First-principles data

At the r2SCAN meta-GGA level, a neutral Te interstitial in SrCuTeO6 [P312] (27-atom cell) shows a largest atomic shift in the host crystal of 2.857 Å.